PBEsol ΔSCF on r2SCAN+rVV10 geometries gives a surface Zr atom (bonded to 2 H and 6 O; 1.7 Å below the adsorbate-free surface's top heavy atom) beside intact adsorbed SiH3(NiPr2) on hydroxylated monoclinic ZrO₂ (1̄11) facet with 4.5 μ-OH groups per nm² (0.75 nm⁻² coverage) (remark: its lab check passed, but had no case like this; its calibration, in a metal, may not carry over; a bond of the surface opens; less sure for a transition metal in a compound) a binding energy Eb of the zirconium 3d5/2 level with respect to the vacuum level of the surface without adsorbates (calibrated to one measured line) of 185.30 eV.
r2SCAN on r2SCAN+rVV10 geometries predicts that the adsorbed product of the step InMe3 → InMe2* + Me* on bare Co(0001) (coverage 1.19 per nm²) (remark: the product may have lower forms) has a work function after adsorption of 4.45 eV.
RPBE//rev-vdW-DF2 predicts that the reaction Ni(dmap)2(g) + 3 SiH2Cl2(g) → NiSi2(s) + CH3N(CH3)CH2C(CH3)O(g) + CH3CHCH2(g) + CH3NCH2(g) + SiCl2(g) + H2(g) + 4 HCl(g) + H2O(g) (dmap: 1-dimethylamino-2-propoxide) (remark: this method missed its lab check, putting depositions too far uphill) has an electronic energy of reaction of 3.38 eV, a free energy change of the reaction at 200 °C, 1 bar of each gas of -1.68 eV, a free energy change of the reaction at 300 °C, 1 bar of each gas of -2.63 eV and a free energy change of the reaction at 400 °C, 1 bar of each gas of -3.59 eV.
LAK on r2SCAN geometries gives a Ga atom (bonded to 4 O; 2.71 Å from the defect) at interstitial H (charge -1; as H on metal; nearest metals Ga at 1.6 Å, Zn at 1.7 Å, Zn at 2.7 Å, Ga at 2.7 Å and Ga at 3.2 Å) in amorphous oxide of Ga and Zn in the atomic ratio 1:1 (remark: such values missed their lab check; a learned potential made the glass; usually not the lowest form at this charge; includes a lasting rearrangement of the glass) a ⁷¹Ga NMR quadrupolar coupling parameter C_Q of -16.6 MHz.
HSE06 predicts that Al on Si's site next to P on C's site in 4H-SiC (P63mc) (in its lowest form at each charge) (remark: not checked against measurements) has a minimum principal component of the elastic dipole tensor for q = 0 (positive = expansive) of 18.5 eV, an intermediate principal elastic dipole component, charge 0 (sign convention: positive = expansive) of 22.6 eV and a P1 in the 0 charge state (elastic dipole principal values ordered P1 ≥ P2 ≥ P3, positive for dilatation of the crystal) of 22.6 eV.
r2SCAN-D4/SMD//B3LYP-D4 gives wet-chemical Si-Ge bond oxidation in SiGe (SiH(GeH₃)₂-GeH₃ cluster) by aqueous H₂O₂ containing HF (alternative pathway (not the lowest found), one-step oxidation, +3 explicit H2O, 1 M etchant preassociated) (remark: this method missed its lab check; ωB97M-V's barriers for Ge and SiGe are far above those from measured etch rates) a free energy of activation ΔG_act (25 °C, max. rise from reactants or any prior minimum) of 87.3 kJ/mol.
r2SCAN+rVV10 gives a single Nb adatom on W(110) (remark: this method missed its lab check on barriers) an adatom migration barrier for hopping in the most favorable direction of 0.630 eV.
r2SCAN + Kubo-Greenwood on PBEsol geometries predicts that antisite mixing between the sublattices of AlCo (Pm3̄m) (Bragg–Williams S = 0.75 (1 perfect order, 0 complete disorder), ferromagnetic initial moments, no thermal vibrations, orientationally averaged, spin-up and spin-down channels conducting in parallel) (remark: not checked against measurements; spin mixing could raise it; functionals differ widely on it; from only two cells; this functional tends to overestimate metals' moments) has an electrical resistivity in the T → 0 limit of 94.9 μΩ·cm.
r²SCAN predicts that AlAs (F-43m) with Te on 3.12% of the As sites (6.8×10²⁰ cm⁻³) (periodic array of neutral dopants, at the undoped r2SCAN lattice, no spin-orbit coupling) (remark: the same calculation in HSE06 missed its lab check) has a calculated ΔEg on doping (host-like band edges) of -0.001 eV.
RPBE predicts that a Ga dangling bond with two As and one O back-bond near the Al₂O₃/cation-terminated In₀.₅Ga₀.₅As(001) interface (0.5 Å into the In0.5Ga0.5As from interface 2, the lower cation-terminated (001) face of In0.5Ga0.5As against Al2O3, total charge 0, reaction: Ga-H + HCl → Ga-Cl + H2) (remark: one path at one site in one model; not checked against measurements) has an energy of the separated products relative to the separated reactants of -0.59 eV.
harmonic transition-state theory on r2SCAN+rVV10//rev-vdW-DF2 predicts that the reaction TaH2(NH3)Cp2* → TaH2(NH2)Cp2* + H* on N-terminated ε-TaN(10-11) (remark: the same calculation in rev-vdW-DF2 missed its lab check on barriers; the saddle is mainly another motion than the bond's breaking) has a log10 of the reverse reaction rate per site in s⁻¹ at unit coverages and 300 °C of -12.1.
ωB97M-V/SMD//B3LYP-D4 gives H₃PO₄-mediated Si–N bond breaking with H₃O⁺ participation in the Si(NH₂)F₂-NHSiH₃ cluster model of SiN_x in aqueous media (3 more waters included explicitly, 1 mol dm⁻³ etchant with its components already associated, proceeds associatively) (remark: this method missed its lab check) an electronic energy change on forming the reactant complex from the isolated reactants of -55.3 kJ/mol, a relative electronic energy of the first intermediate (adduct, separated reactants = 0) of -112.4 kJ/mol, a second-step (H transfer) transition-state electronic energy relative to the reactants at infinite separation of -79.9 kJ/mol, an electronic energy ΔE of intermediate 2 (adduct) referenced to the free reactants of -123.7 kJ/mol, an E_elec of the Si–O bond-forming transition state TS3 relative to the sum of the isolated reactant energies of -108.9 kJ/mol and a third-intermediate (adduct) electronic energy relative to the reactants at infinite separation of -176.2 kJ/mol.
r²SCAN predicts that Ge substituting for Ta in amorphous Ta₅₀Si₂₀N₃₀ (average over sites) (remark: not checked against measurements; a learned potential made the glass; only 1 site gave a value; sites were chosen for an easy hop of the host's atom) has a Q − Q_self for the vacancy hop, with Ta as the self-diffusing atom (barrier difference less binding) of -1.99 eV.
RPBE on r2SCAN geometries predicts that Bi substituting for Ti in amorphous Ti₄₂Si₈N₅₀ (average over sites) (remark: not checked against measurements; a learned potential made the glass; some hops don't start from their lowest state; sites were chosen for an easy hop of the host's atom) has a vacancy exchange barrier with a neighboring Ti vacancy of 0.41 eV.
B3LYP-D4/C-PCM predicts that the second transition state in the aqueous cleavage of the Si-O bond of Si(OH)F2-OSiH3 (a cluster model of SiO2) by water (no further explicit waters, etchant at 1 mol/L, associative path; at this point: Si-O breaks and H transfer) has a Si–O(leaving group) distance of 1.868 angstrom and an unsigned wavenumber of the imaginary mode of 1373 cm⁻¹.
transition-state theory on r2SCAN+rVV10 predicts that the reaction O-H* + SiH3Me → O-SiH2Me* + H2 (first ligand exchange) on hydroxylated α-phase Al₂O₃(0001) at 15.3 bridging OH per nm² (lateral cell size 1.37 nm²) (remark: this method missed its lab check on barriers; a higher saddle may lie on the way) has a common logarithm of the reaction rate in s⁻¹ per open site under 1 Torr of reactant gas at 100 °C of -10.6, a common logarithm of the reaction rate in s⁻¹ per open site under 1 Torr of reactant gas at 200 °C of -8.2, a common logarithm of the reaction rate in s⁻¹ per open site under 1 Torr of reactant gas at 300 °C of -6.6, a common logarithm of the reaction rate in s⁻¹ per open site under 1 Torr of reactant gas at 400 °C of -5.5, a base-10 log of the elementary-step rate constant, in s⁻¹, from the adsorbed initial state at 100 °C of -4.5 and a base-10 log of the elementary-step rate constant, in s⁻¹, from the adsorbed initial state at 200 °C of -1.2.
ωB97M-V//ωB97X-D3(BJ) predicts that the gas-phase dissociative electron attachment e⁻ + Zr(OMe)4(NHMe2) → Zr(OMe)3(NHMe2)⁻ + OCH3 (remark: not checked against measurements) has a 0 K thermochemical limit for the reaction of 4.94 eV.
r2SCAN on HSE06 geometries gives a B atom occupying an Al lattice site paired with a Be atom occupying an Al lattice site in w-AlN (charge 0, spin 1/2, about C1 symmetry, nucleus: N with 4 Al at 1.87 to 1.90 Å, 2.93 Å from the atom with the most spin) (remark: in a test radical the isotropic part was over 25% off the all-electron value) an a_iso(¹⁴N) of 2.42 MHz and a dipolar hyperfine coupling T of ¹⁴N (A∥ = A_iso + 2T) of 1.59 MHz.
r²SCAN gives wurtzite-type ZnO containing 4.17 at.% substitutional sulfur on an anion basis (σ = 0, Zn₄₈O₄₆S₂ cell, uniform +P → layered hexagonal → −P switching) (remark: not checked against measurements) a ferroelectric switching barrier of 140.9 meV per formula unit, an energy of the polarization-reversed state with respect to the starting state, for a fixed dopant arrangement of 0.0 meV per formula unit and a c-axis spontaneous polarization, half the polarization change on switching of 83.7 μC/cm².
r²SCAN predicts that an O atom (bonded to 1 In and 2 Ga at 1.88 to 2.19 Å) in amorphous multicomponent oxide with In, Ga and Zn cations in a mole ratio of 2:3:1 (undefected host, quenched structure no. 4) (remark: such values missed their lab check; a learned potential made the glass) has a ¹⁷O C_Q of 6.12 MHz and an EFG tensor asymmetry of 0.35.
RPBE gives a single O adatom on Pd(100) (remark: not checked against measurements; the slab's magnetism may be an artefact) an adsorption energy relative to the free atom (negative = bound) of -3.741 eV.
rev-vdW-DF2 predicts that the band of the bend of OH bonded to Hf and Si (one mode per cell) at the reacting site after the step O-HfCl3* + HCOOH → O-HfCl2(O2CH)* + HCl (earlier: HfCl4 binds at O-H and loses Cl as HCl) on hydroxylated α-cristobalite SiO₂(101) (single silanols, 4.9 OH/nm²) (A_cell = 1.6 nm²) (remark: such values missed their lab check in r2SCAN+rVV10; the product may have lower forms) has a vibrational frequency in the harmonic approximation of 1105 cm⁻¹.
B3LYP-D4/C-PCM gives the second TS in the aqueous Si-O bond-breaking reaction between H₃PO₄ and the Si(OH)F₂-OSiH₃ cluster model of SiO₂ (2 further explicit waters, etchant at 1 mol/L, associative path; at this point: H transfer) a Si–O(leaving group) distance of 1.821 angstrom and an unsigned wavenumber of the imaginary mode of 570 cm⁻¹.
DD-PBE0 on HSE06 geometries gives a Sc atom occupying a Ga lattice site paired with a N interstitial in wurtzite GaN (charge 0, spin 1/2, about C1 symmetry, nucleus: Ga with 4 N at 1.91 to 1.95 Å, 2.54 Å from the atom with the most spin) (remark: the isotropic part lacks core polarization) a ⁶⁹Ga isotropic hyperfine coupling of 177 MHz and a dipolar hyperfine coupling T(⁶⁹Ga) (A∥ = A_iso + 2T) of 18.9 MHz.
DD-r2SCAN + one-dimensional multiphonon theory with HSE06 coupling predicts that a Mg atom occupying a Ti lattice site in anatase O₂Ti (net magnetization 2 μB (q = +2), 1 μB (q = +1)) (remark: the same atoms are lower as another defect; from an extrapolated curve; other routes probably dominate; such values missed their lab check badly, and real capture can be far faster) has an electron capture cross section by direct multiphonon emission at 300 K for the defect in charge state +2 of 3.3e-22 cm².
r²SCAN predicts that the 12 O atoms (those within 4 Å of the defect) at interstitial H (charge -1; as H on metal; nearest metals Zn at 1.7 Å, In at 2.0 Å, Ga at 3.0 Å, In at 3.3 Å and Zn at 3.4 Å) in amorphous In-Ga-Zn oxide (In:Ga:Zn = 3:2:1) (remark: not checked against measurements; a learned potential made the glass; usually not the lowest form at this charge; includes a lasting rearrangement of the glass; without the cell's charged background, about 0.2 eV higher per unit of positive charge) has a site-averaged initial-state O 1s CLBE shift relative to the same sites without the defect of -0.05 eV.
DD-r2SCAN predicts that S on O's site next to Sc on Hf's site in monoclinic HfO2 (P21/c) (in its lowest form at each charge) (remark: its two charges lie on unlike sites or axes; not checked against measurements) has a charge-state transition level (+1/+3) referenced to the VBM of 2.10 eV, a pressure coefficient of the (+3/+1) transition level relative to the valence band maximum of 6 meV/GPa and a d[EC − ε(+3/+1)]/dP of 2 meV/GPa.
HSE06 on r2SCAN+rVV10 geometries predicts that anatase-phase TiO₂ in which 1 Zn and 2 Ta replace Ti atoms in a cell of 16 formula units (lowest-energy configuration found, zero stress) (remark: the same calculation in r2SCAN+rVV10 missed its lab check; the rutile cell can't hold a distortion that may lower it; these methods wrongly put other TiO2 phases below rutile) has a total-energy difference (this phase minus rutile) of -76.6 meV per formula unit.
TASK predicts that the C interstitial near the SiO₂/4H-SiC(112̄0) interface (1.3 Å into the amorphous SiO2 from interface 2, bonded to 1 C + 1 H + 1 O + 1 Si at charge +2, bonded to 1 O + 2 Si at charge -2) (remark: one site in one model; one charge is only metastable; includes a wider rearrangement of the stack; the defect moves or rebonds away from this site; the same calculation in HSE06 missed its lab check) has a defect level (0/-1) above EV of 4H-SiC of 4.06 eV and a defect level (0/-2) above EV of 4H-SiC of 3.79 eV.
PBE0-D3(BJ)/SMD//B3LYP-D4 predicts that the formation of SiH₃(OH) and Hf(OH)₂(OSiH₃)₂ from H₂O and Hf(OH)(OSiH₃)₃ in aqueous solution (1 molar in pure water, molecules treated as undissociated, explicit solvent omitted) (remark: checked against only a few measurements) has a G(products) − G(reactants) at 25 °C of 15.2 kJ/mol.
LAK with a full core hole on r2SCAN geometries predicts that an O atom (neighbours Ga at 1.84 Å (which has 4 O), Ga at 1.99 Å (4 O), Ga at 2.03 Å (5 O)) in Ga₂O₃ with an amorphous structure (pristine structure from quench run 5, 1 eV line broadening, absolute energy scale set by the measured peak of ZnO) (remark: such values missed their lab check; a learned potential made the glass) has a rising-edge energy at 0.25 Mb in the O K-edge absorption spectrum of 532.20 eV, an E_centroid (O K-edge XAS, 528–548 eV) of 538.41 eV, an energy position of peak 1 of 2 in the O K-edge X-ray absorption near-edge structure of 533.8 eV and an O K-edge absorption peak energy (2nd of 2 peaks) of 538.6 eV.
PBEsol predicts that Cl diffusion along the coincidence interface of W(001) with TiN(001) (commensurate 8:9 interface supercell, rotated 45°, TiN strained -0.2%/-0.2%) (remark: the same calculation in r2SCAN missed its lab check; an idealized interface) has an energy penalty for substitutional occupancy by Cl relative to its most stable state there of 0.20 eV, an energy of the Cl_W–V_W pair relative to the most stable Cl state there of 0.54 eV and a ΔE of the Cl interstitial or interstitialcy vs. the most stable Cl configuration there of 0.00 eV.